Computed values

Task: estimate the DFT (PBEsol) result for MgCd2Se3 [Imm2].
Answer: computed Eg (direct) 1.084 eV

Q: What does hybrid DFT (HSE06) give for a (110) film of AgBSe2 (about 8 Å thick (on the ordered crystal's own axes), with S for the outermost Se)?
A: The computed Eg (direct) is 2.724 eV.

Task: estimate the HSE06+D3(BJ) result for a 2D slab of monoclinic WMo2S3Te3 [Cm] (1L).
Answer: computed Eg (direct) 1.856 eV and direction-averaged hole mass mh (harmonic mean) 2.842 m_e

Q: What does hybrid DFT (HSE06) give for the (110) face of monoclinic AgAsO3 [C2/m] (4.1 Å thick layer)?
A: The computed Eg (direct) is 3.173 eV.